Computed values

Va_O in scheelite-type lutetium orthovanadate in #88 (at the chemical potential limit most favorable to the defect) was studied in r2SCAN with HSE06 band edges, where its formation energy with Fermi level at valence band top (charge 0) equals 2.12 eV.
Na_Hf in baddeleyite-type hafnium oxide (at the chemical potential limit most favorable to the defect) was studied in r2SCAN with HSE06 band edges, where its formation energy with Fermi level at valence band top (charge -1) equals 6.08 eV, its formation energy with Fermi level at valence band top (charge -2) equals 7.37 eV and its formation energy with Fermi level at valence band top (charge -3) equals 8.99 eV.
Within r2SCAN with HSE06 band edges, Cl on O's site in Ag5(PO4)Se in P4/nmm (in the growth that favours it most) (remark: further charges may be stable) is found to have a formation energy with Fermi level at valence band top (charge +1) of 0.72 eV.
Within r2SCAN with HSE06 band edges, Zr on Hf's site in Ca3HfZr2N6 in C2/m (in the growth that favours it most) is found to have a formation energy with Fermi level at valence band top (charge 0) of -0.01 eV.
Sr_i in SrMgSi in #62 (at the chemical potential limit most favorable to the defect) was studied in r2SCAN with HSE06 band edges (remark: further charges may be stable), where its formation energy with Fermi level at valence band top (charge +2) equals 2.88 eV, its formation energy with Fermi level at valence band top (charge +1) equals 3.21 eV and its formation energy with Fermi level at valence band top (charge 0) equals 3.56 eV.
S_O in sodium dipotassium citrate (C6H5K2NaO7) in #2 (2i site at (0.41, 0.09, 0.2), in equilibrium with the host's decomposition products) was studied in r2SCAN+rVV10 with HSE06 band edges (remark: further charges may be stable), where its formation energy with Fermi level at valence band top (charge +2) equals -0.25 eV and its formation energy with Fermi level at valence band top (charge +1) equals -0.03 eV.
F_O in Ba3(BO3)As in #194 (at the chemical potential limit most favorable to the defect) was studied in r2SCAN with HSE06 band edges, where its formation energy with Fermi level at valence band top (charge +1) equals 0.25 eV.
La_Ba in Ba3SrZn2W2O12 in #160 (Wyckoff 3a (0, 0, 0.5), at the chemical potential limit that most favors the defect) was studied in r2SCAN with HSE06 band edges (remark: further charges may be stable), where its formation energy with Fermi level at valence band top (charge +1) equals -3.03 eV and its formation energy with Fermi level at valence band top (charge 0) equals 0.82 eV.
Within r2SCAN+rVV10 with HSE06 band edges, Gd on In's site in In8As7P in F-43m (site 16e at 0.62 0.62 0.62, in the growth that favours it most) is found to have a formation energy with Fermi level at valence band top (charge 0) of 1.77 eV.
Sn on Bi's site in Bi12SiO20 in I23 (in the growth that favours it most) was studied in r2SCAN with HSE06 band edges, where its formation energy with Fermi level at valence band top (charge +1) equals -0.41 eV.
Interstitial Sn in TiSnO3 in P21/m (in the growth that favours it most) was studied in r2SCAN+rVV10 with HSE06 band edges (remark: further charges may be stable), where its formation energy with Fermi level at valence band top (charge +3) equals -0.79 eV and its formation energy with Fermi level at valence band top (charge +2) equals 0.19 eV.
Cl_O in barium titanate (BaTiO3) in #20 (4b (0 0.52 0.25), allowed μi giving the lowest defect E_form) was studied in r2SCAN with HSE06 band edges (remark: further charges may be stable), where its formation energy with Fermi level at valence band top (charge +1) equals -1.76 eV.
Hf on Mg's site in MgHf2O5 in Cmcm (in the growth that favours it most) was studied in r2SCAN with HSE06 band edges, where its formation energy with Fermi level at valence band top (charge -4) equals 25.36 eV.
Within r2SCAN with HSE06 band edges, interstitial K in K2TiO3 in Cmcm (in the growth that favours it most) (remark: further charges may be stable) is found to have a formation energy with Fermi level at valence band top (charge +1) of -1.76 eV and a formation energy with Fermi level at valence band top (charge 0) of 2.49 eV.
Within r2SCAN with HSE06 band edges, Nb_Mo in LiTlNd2Mo4O16 in #15 (8f site at (0.02, 0.06, 0.09), most favorable growth conditions for the defect) (remark: further charges may be stable) is found to have a formation energy with Fermi level at valence band top (charge 0) of 1.33 eV and a formation energy with Fermi level at valence band top (charge -1) of 2.48 eV.
Within r2SCAN with HSE06 band edges, Si_V in Ta9VO25 in #82 (at the chemical potential limit most favorable to the defect) (remark: further charges may be stable) is found to have a formation energy with Fermi level at valence band top (charge 0) of 1.40 eV and a formation energy with Fermi level at valence band top (charge -1) of 2.37 eV.
Co_Te in Bi3(TeO6)(BO3) in #173 (at the chemical potential limit most favorable to the defect) was studied in r2SCAN with HSE06 band edges (remark: further charges may be stable), where its formation energy with Fermi level at valence band top (charge +3) equals 1.52 eV, its formation energy with Fermi level at valence band top (charge +2) equals 1.75 eV, its formation energy with Fermi level at valence band top (charge +1) equals 2.30 eV, its formation energy with Fermi level at valence band top (charge 0) equals 3.17 eV, its formation energy with Fermi level at valence band top (charge -1) equals 4.00 eV and its formation energy with Fermi level at valence band top (charge -2) equals 5.31 eV.
Cl_O in strontium metaborate (SrB2O4) in #60 (8d (0.09, 0.24, 0.59), at the defect's most favourable chemical potentials) was studied in r2SCAN with HSE06 band edges, where its formation energy with Fermi level at valence band top (charge +1) equals -0.76 eV.
Gd_Ag in Ag2In2TeSe3 in #5 (at the chemical potential limit most favorable to the defect) was studied in r2SCAN+rVV10 with HSE06 band edges (remark: further charges may be stable), where its formation energy with Fermi level at valence band top (charge +2) equals 0.71 eV, its formation energy with Fermi level at valence band top (charge +1) equals 1.59 eV and its formation energy with Fermi level at valence band top (charge 0) equals 2.50 eV.
Mo_V in AgVO3·H2O in #62 (at the chemical potential limit most favorable to the defect) was studied in r2SCAN+rVV10 with HSE06 band edges, where its formation energy with Fermi level at valence band top (charge +1) equals -1.14 eV, its formation energy with Fermi level at valence band top (charge 0) equals 1.21 eV and its formation energy with Fermi level at valence band top (charge -1) equals 3.93 eV.
O vacancy in Ag2SiO3 in P212121 (site 4a at 0.1 0.94 0.96, in equilibrium with the phases into which the crystal would decompose) was studied in r2SCAN with HSE06 band edges (remark: further charges may be stable), where its formation energy with Fermi level at valence band top (charge +2) equals 1.24 eV and its formation energy with Fermi level at valence band top (charge +1) equals 2.87 eV.
Within r2SCAN with HSE06 band edges, La_Ba in BaGeOF4 in #57 (at the chemical potential limit most favorable to the defect) (remark: further charges may be stable) is found to have a formation energy with Fermi level at valence band top (charge +1) of -2.40 eV.
Within r2SCAN with HSE06 band edges, Sr_i in Ruddlesden-Popper strontium orthotitanate in #139 (at the chemical potential limit most favorable to the defect) (remark: further charges may be stable) is found to have a formation energy with Fermi level at valence band top (charge +1) of 0.37 eV.
Within r2SCAN with HSE06 band edges, Ag_Ge in zinc-blende Ge0.5Si0.5 (at the chemical potential limit most favorable to the defect) is found to have a formation energy with Fermi level at valence band top (charge -1) of 3.07 eV, a formation energy with Fermi level at valence band top (charge -2) of 4.07 eV and a formation energy with Fermi level at valence band top (charge -3) of 5.59 eV.